{"compound": "K2Be2O3", "space_group": "P21/c", "method": "hybrid DFT (HSE06)", "calculated energy band gap [eV]": 5.06}